Calculated properties

r2SCAN meta-GGA run on beta-zirconium monosilicide(100) surface, thickness t = 7.5 Å finished: average nearest-neighbor distance = 2.563 angstrom, slab thickness between the outermost nuclei = 6.001 angstrom, shortest interatomic contact = 2.412 angstrom
r2SCAN meta-GGA run on TaMo [I4/mmm], (110) surface, 8.0 Å film finished: average nearest-neighbor distance = 2.668 angstrom, slab thickness between the outermost nuclei = 6.159 angstrom, shortest interatomic contact = 2.554 angstrom
DFT (PBEsol) run on AgHfZn, (10-10)-oriented film, ~13 Å thick, indexed on the ordered crystal's axes, outermost Ag replaced by Au finished: average nearest-neighbor distance = 2.758 angstrom, vertical distance between the top and bottom atoms = 11.55 angstrom, substituent–host NN distance in the slab = 2.714 angstrom
DFT (PBEsol) run on Al8In(100) surface [I4/mmm, #139], thickness t = 17.6 Å finished: average nearest-neighbor distance = 2.757 angstrom, slab thickness between the outermost nuclei = 16.02 angstrom, shortest interatomic contact = 2.588 angstrom
r2SCAN meta-GGA run on AlInMg4Pt2(11-20) surface [P-6m2, #187], thickness t = 9.0 Å finished: average nearest-neighbor distance = 2.663 angstrom, slab thickness between the outermost nuclei = 8.191 angstrom, shortest interatomic contact = 2.421 angstrom
r2SCAN meta-GGA run on Al3Sc3Si2Zn(10-10) surface [P-62m, #189], thickness t = 11.6 Å finished: average nearest-neighbor distance = 2.612 angstrom, slab thickness between the outermost nuclei = 10.32 angstrom, shortest interatomic contact = 2.535 angstrom
HSE06 hybrid DFT run on Br3CsK2(010) surface [Immm, #71], thickness t = 3.4 Å finished: average nearest-neighbor distance = 3.395 angstrom, slab thickness between the outermost nuclei = 0.000 angstrom, shortest interatomic contact = 3.345 angstrom
r2SCAN meta-GGA run on Ba2Sr6Au [Fm-3m], (111) surface, 21.1 Å film finished: average nearest-neighbor distance = 3.354 angstrom, slab thickness between the outermost nuclei = 17.74 angstrom, shortest interatomic contact = 3.055 angstrom